First-principles data

| Formula | Case | Theory | Magnetisation integrated within the CuO group's atomic spheres at t = 125.3 fs [μB] | Magnetisation integrated within the CuO group's atomic spheres at t = 165.8 fs [μB] |
|---|---|---|---|---|
| copper (111) (clean starting surface, added oxygen coverage 6.1 nm⁻²) | recoil ejection of CuO from the surface, kick along the outward normal to the group CuO as a whole with ligands that it shared with its neighbours, which has 9 Cu-Cu and 2 O-Cu bonds to the surface and whose Cu lies 1.13 Å below the highest atom, 0.66 nm² cell at 0 K, one trajectory after a recoil of 7.654 eV | r2SCAN molecular dynamics | 0.45 | 0.79 |